First-principles data

BEEF-vdW predicts that ordered Ba$_{0.5}$Ca$_{0.5}$ZnSn (space group Cm, monoclinic) (remark: doubtful: it includes the strain energy of another functional's geometry) has a mixing energy relative to CaZnSn and BaZnSn in the P63mc structure of 5.712 meV per atom.